[DFT (r2SCAN)] Ta4Nb2Si3C3 (C2/c): DOS at E_F with SOC = 0.31 per eV per atom, cohesion energy calculated with SO coupling = 7.21 eV atom⁻¹
[DFT (r2SCAN)] BaNi₂Sn (R3̄m): DOS at E_F with SOC = 0.76 per eV per atom
[DFT (r2SCAN)] RhPt₂Au (P4mm): DOS at E_F with SOC = 0.92 per eV per atom
[DFT (r2SCAN)] CaAu₅In (I4̄m2): DOS at E_F with SOC = 0.31 per eV per atom
[DFT (r2SCAN)] YTaIr₂Al (I4̄m2): DOS at E_F with SOC = 0.88 per eV per atom, cohesion energy calculated with SO coupling = 6.46 eV atom⁻¹
[DFT (r2SCAN)] Pd₆AuBi₂ (C2/m): DOS at E_F with SOC = 0.39 per eV per atom
[DFT (r2SCAN)] Sr₂Au₄Ga₃Sb (P4̄m2): DOS at E_F with SOC = 0.43 per eV per atom
[DFT (r2SCAN)] CuAu₅ (C2/m): DOS at E_F with SOC = 0.28 per eV per atom
[DFT (r2SCAN)] La₂Ag₃AuSn₄ (P4̄m2): DOS at E_F with SOC = 0.42 per eV per atom
[DFT (r2SCAN)] TiFePt₃ (C2/c): DOS at E_F with SOC = 0.67 per eV per atom, cohesion energy calculated with SO coupling = 5.60 eV atom⁻¹
[DFT (r2SCAN)] HfCo₄Zn₈ (I4/mmm): DOS at E_F with SOC = 0.45 per eV per atom, cohesion energy calculated with SO coupling = 2.89 eV atom⁻¹
[DFT (r2SCAN)] Ta₂AgAl₃ (P6₃/mmc): DOS at E_F with SOC = 0.17 per eV per atom